{"formula": "Ti4Nb2Mn6Ge", "sg": "R-3m", "case": "double counting: fixed, bands: r2scan, kelvin: 600", "xc": "r2SCAN+DMFT at 600 K with a fixed double counting", "smaller of the magnetic-ion shares of the valence and conduction band edge states in DMFT, taken as 0 when no gap exists or a wide band sets it [%]": 0.00}
{"formula": "cubic NiPd2Cu", "sg": "#225", "case": "double counting: fixed, bands: pbesol, kelvin: 600", "xc": "PBEsol+DMFT at 600 K with a fixed double counting", "smaller of the magnetic-ion shares of the valence and conduction band edge states in DMFT, taken as 0 when no gap exists or a wide band sets it [%]": 0.00}